PBEsol run on Cs2HgPo2 (C2/m), +0.5% uniaxial strain along [001] finished: longest Po–neighbour distance in the first coordination sphere = 2.715 Å, ⟨ε_⊥⟩ = -0.323 %